Within HSE06 hybrid DFT, B on In's site in ZnInGaO4 (R3m) (ordered model, neutral, B relaxed off the site, like an interstitial beside a vacancy) (remark: its small supercell probably lowers the symmetry) is found to have a distance from B to O (the 3 nearest O among the neighbors of B and of its starting site) of 1.42 Å, a stretching force constant between B and O (the 3 nearest O among the neighbors of B and of its starting site) of 16.2 eV/Å², a distance from B to O (the 4th to 6th nearest O among the neighbors of B and of its starting site) of 3.02 Å and a stretching force constant between B and O (the 4th to 6th nearest O among the neighbors of B and of its starting site) of -0.9 eV/Å².
Within GGA-PBEsol, a B-for-Ga substitution (BGa) in β-Ga2O3 (Ga(tet) site, q = 0, off-center B) is found to have a distance from B to O (the nearest O among the neighbors of B and of its starting site) of 1.40 Å, a stretching force constant between B and O (the nearest O among the neighbors of B and of its starting site) of 20.1 eV/Å², a distance from B to O (the 2nd to 3rd nearest O among the neighbors of B and of its starting site) of 1.43 Å, a stretching force constant between B and O (the 2nd to 3rd nearest O among the neighbors of B and of its starting site) of 15.8 eV/Å², a distance from B to O (the 4th nearest O among the neighbors of B and of its starting site) of 2.47 Å and a stretching force constant between B and O (the 4th nearest O among the neighbors of B and of its starting site) of -3.2 eV/Å².